Simulation summary

amorphous ternary oxide containing indium and gallium in a mole ratio of 2 to 1, Ga atom (bonded to 5 O; 3.75 Å from the defect) at an O vacancy holding one H (charge -1; as H on metal; the missing O was bonded to 2 In and 1 Ga; nearest metals In at 1.4 Å, In at 1.9 Å, Ga at 2.2 Å, In at 3.4 Å and In at 3.4 Å)
functional: DFT (r2SCAN)
remark: not checked against measurements; a learned potential made the glass; metals trap two of the electrons, and in HSE06 such forms are almost never as stable as charge +1; without the cell's charged background, about 0.2 eV higher per unit of positive charge; with the core hole its sign may differ
ΔEB(Ga 1s, initial state) with respect to the pristine-film Ga average: 0.36 eV
ΔEB(Ga 1s, initial state) with respect to the same site in the defect-free cell: 0.53 eV